## W2Ir3Zn in P4/mmm
r2SCAN meta-GGA results
calculated fundamental gap including spin–orbit effects: 0.00 eV

## CsNpO8P2 in P-3
r2SCAN+U results
E_VBM − E_VBM(opposite spin): 0.25 eV
conduction band edge splitting ΔE_c between spin channels: 0.72 eV

## C32H30Cl2N6Pd in C2
r2SCAN+rVV10 shifted to the HSE06 gap results
RI (long-wavelength limit): 1.77
clamped-ion dielectric permittivity ε(∞): 3.13
real part of the complex refractive index at 589 nm: 1.81
birefringence in the long-wavelength limit: 0.143
optical birefringence at 589 nm: 0.159
ν_d: 26

## AcBi2CsLi2 in P-3m1
r2SCAN+SOC results
valence-band spin splitting: 0.00 meV
linear-in-k valence-band spin-splitting parameter: 0.00 eV Å
spin-splitting energy ΔE (CB): 0.00 meV
conduction-band spin-splitting coefficient α: 0.00 eV Å

## Ca2CuZn5 in Cmcm
r2SCAN meta-GGA results
unscreened Drude plasma energy: 4.54 eV
minimum unscreened plasma energy over polarizations: 3.73 eV
lowest plasmon frequency: 10.99 eV
plasmonic quality factor −ε_1/ε_2 at 633 nm: 1.3
fraction of incident sunlight absorbed by an opaque specimen: 24 %
T_vis of a 10 nm film: 30 %

## BrI2Tl3 in Immm
r2SCAN+rVV10 results
abs(C_Q) for Br: 10.8 MHz
highest-frequency Br NQR line: 6.09 MHz

## IrMo2V5 in I4/mmm
r2SCAN meta-GGA results
minimum vanadium–iridium bond distance d_min: 2.62 Å
minimum vanadium–molybdenum bond distance d_min: 2.62 Å
closest V–V contact distance: 2.62 Å

## NaO7P2Sc in P2_1/c
r2SCAN meta-GGA results
energy above the hull (EAH): 0.0 meV/atom
energy of cohesion: 5.73 eV per atom
volumetric mass density: 2.84 g/cm³

## CrAl6 in Cmcm
r2SCAN meta-GGA results
volume per atom: 16 A^3/atom

## BaCu2O8P2 in P-1
r2SCAN meta-GGA results
volume per atom: 14 A^3/atom

## Au3Ga4RhY2 in P-4m2
r2SCAN meta-GGA results
mean Bader charge on yttrium atoms: 1.81 e
mean Bader charge on rhodium atoms: -0.70 e
mean Bader charge on gold atoms: -1.34 e
mean Bader charge on gallium atoms: 0.27 e

## Hf2MnN4Sr in Cmcm
r2SCAN meta-GGA results
net magnetization: 0.0 μB per atom

## As2BaNa3 in Immm
HSE06 hybrid DFT results
calculated smallest direct band-gap energy E_g,dir: 1.48 eV
calculated fundamental gap including spin–orbit effects: 1.40 eV

## Cr2Ni3Rh3 in Pmmm
r2SCAN meta-GGA results
slope of ln(magnetic moment) vs. ln(volume): 1.61
hydrostatic bulk modulus: 202 GPa

## CdGaPS in R3m
HSE06 hybrid DFT results
calculated smallest direct band-gap energy E_g,dir: 2.13 eV
calculated fundamental gap including spin–orbit effects: 2.11 eV

## C16H22N2 in P-1
r2SCAN+rVV10 results
volume per atom: 8 A^3/atom

## HSSeU in R3m
r2SCAN+rVV10 results
electric field gradient V_zz at S: 1.19 ×10²¹ V/m²
EFG asymmetry parameter η at the S site: 0.00
abs(C_Q) for S: 2.00 MHz
highest-frequency S NQR line: 0.998 MHz

## C10H14B2Cl4MnN2O4 in P-1
r2SCAN+rVV10 results
Cl 3p PDOS per atom integrated over occupied states: 5.7
occupied Cl 3p band center relative to the valence band maximum: -2.47 eV

## Ba6PdPt2 in P-31m
r2SCAN+rVV10 results
ω_p: 2.43 eV
RMS Fermi velocity: 4.64 ×10⁵ m/s
resistivity–mean free path product (ρλ): 40.1 ×10⁻¹⁶ Ω m²
smallest principal plasma frequency: 2.25 eV
largest principal value of ω_p: 2.51 eV
product of bulk resistivity and mean free path (ρ_0λ) along the optimal axis: 39.2 ×10⁻¹⁶ Ω m²

## Cs2F12NpZn3 in R-3m
r2SCAN+U results
Np 5f PDOS per atom integrated over occupied states: 3.6
occupied Np 5f band center relative to the valence band maximum: -1.29 eV
F 2p PDOS per atom integrated over occupied states: 5.7
occupied F 2p band center relative to the valence band maximum: -3.69 eV

## C14H8ClCrHgNO3 in P21
r2SCAN+rVV10 results
volume per atom: 12 A^3/atom

## CaSb3Ti in Pbcm
r2SCAN+rVV10 results
Ti atomic magnetic moment μ(Ti): 0.14 μ_B

## Cs2Cu2NpTe4 in C2/m
r2SCAN+rVV10 results
formation energy: -0.9 eV per atom

## BeCs4Sb2 in R-3m
r2SCAN+rVV10 shifted to the HSE06 gap results
refractive index perpendicular to the c axis at 589 nm: 2.59
refractive index for 589 nm light polarised parallel to the c-axis: 3.33